Simulation summary

When CoCl$_2$ (P4$_2$/mnm, #136) is calculated with DFT-PBE, the ρ is 3.60 g/cc, the ΔE vs. competing phases is 49 meV atom⁻¹ and the energy of cohesion is 3.19 eV per atom. Measurements on CoCl2 (R-3m) find a density of 3.35 g/cm³ (298 K) and a cohesive energy of 3.47 eV per atom. We ran DFT (r2SCAN) on InF$_3$ (R$\bar{3}$c, #167) and found that its ρ is 4.82 g/cc and its energy of cohesion is 4.06 eV per atom. Experiment gives it a density of 4.39 g/cm³ (hexagonal, 298 K) and a cohesive energy of 4.31 eV per atom (heats of formation).